Calculated properties

compound; system; theory; remark; result
surface reaction Si2Cl6* → SiCl2SiCl3* + Cl* over NiSi(111) (Ni/Si termination) at an iPr-dad coverage of 0.6 per nm²; 1.54 nm² cell, iPr-dad: 1,4-diisopropyl-1,4-diazabutadiene; harmonic transition-state theory on optB88-vdW//rev-vdW-DF2; "the same calculation in rev-vdW-DF2 missed its lab check on clean surfaces' barriers; may be too fast, as any rise to the separated fragments isn't counted"; "200 °C forward rate constant, log10(k/s⁻¹) 6.6; 300 °C forward rate constant, log10(k/s⁻¹) 7.7; 400 °C forward rate constant, log10(k/s⁻¹) 8.4; common logarithm of the reaction probability per surface collision from the gas phase at 300 °C, layer blocking not included -2.1"
Ru(cyclo-CCHCHCHCH)* → Ru* + cyclo-CCHCHCHCH* on Ru(10-11); -; harmonic transition-state theory on optB88-vdW//rev-vdW-DF2; "the same calculation in rev-vdW-DF2 missed its lab check on barriers; an adsorbate's ring lies on the surface, and has nearly left its metal"; "200 °C forward rate constant, log10(k/s⁻¹) 6.5; 300 °C forward rate constant, log10(k/s⁻¹) 7.7; 400 °C forward rate constant, log10(k/s⁻¹) 8.5"
surface reaction CHCHCCH_ads → C2H2_ads + CHC_ads on NiAl(100), Al termination; -; harmonic transition-state theory on RPBE//rev-vdW-DF2; -; "200 °C forward rate constant, log10(k/s⁻¹) -4.8; 300 °C forward rate constant, log10(k/s⁻¹) -1.6; 400 °C forward rate constant, log10(k/s⁻¹) 0.6; 300 °C reverse rate constant per site at unit coverages, log10(k/s⁻¹) 0.0"
reaction CuCl* → Cu* + Cl* on Al/Cu-terminated θ-CuAl2(101); -; harmonic transition-state theory on optB88-vdW//rev-vdW-DF2; "the same calculation in rev-vdW-DF2 missed its lab check on barriers; it probably has a faster way to split"; "200 °C forward rate constant, log10(k/s⁻¹) 11.8; 300 °C forward rate constant, log10(k/s⁻¹) 11.9; 400 °C forward rate constant, log10(k/s⁻¹) 12.0; 300 °C reverse rate constant per site at unit coverages, log10(k/s⁻¹) 10.5; log10 of the reactive sticking coefficient at 300 °C 0.0"